Computed values

[transition-state theory on HSE06-D3(BJ)//r²SCAN+rVV10] SiOCH, modeled as methylated amorphous SiO2 with 2.8 Si-CH3 and 1.4 OH per nm², reaction C5HF6O2* + H2 → Hhfac + H* at a full inhibitor layer of hexafluoroacetylacetone (enol) (bound by Hhfac + OH* → C5HO2F6* + H2O; 0.7 per nm²), at a gas pressure of 10 Pa, in a 1.45 nm² simulation cell (remark: r2SCAN+rVV10 missed its lab check on layers' densities and losses; one patch of a glass that a learned potential made; the slab may have a lower form): base-10 logarithm of the per-site net rate in s⁻¹ at 150 °C, assuming no competing reactions = -19.1, base-10 logarithm of the per-site net rate in s⁻¹ at 250 °C, assuming no competing reactions = -15.1, base-10 logarithm of the per-site net rate in s⁻¹ at 350 °C, assuming no competing reactions = -12.5, base-10 logarithm of the per-site net rate in s⁻¹ at 450 °C, assuming no competing reactions = -10.5